{"compound": "MgInAsTe", "space_group": "P3m1", "system": "temperature: 300, doping: 19", "method": "r²SCAN's bands with HSE06's correction to the gap (with spin-orbit coupling)", "theoretical Eg with SOC (negative values indicate band overlap) [eV]": 0.79}